Simulation summary

Compound	System	Theory	Remark	¹⁷O NMR quadrupolar coupling parameter C_Q [MHz]	η (EFG)
a-InGaZnO4 at a low density of 4.75 g/cm³	O atom (bonded to 1 In and 2 Ga; to 1 In, 2 Ga and 1 Zn without the defect; 3.22 Å from the defect) at interstitial H (charge -1; as a hydroxyl; nearest metals In at 2.5 Å, Zn at 2.5 Å, In at 2.8 Å, Ga at 2.9 Å and In at 3.0 Å)	DFT-r2SCAN	such values missed their lab check; a learned potential made the glass; metals trap two of the electrons, and in HSE06 such forms are almost never as stable as charge +1	-3.65	0.60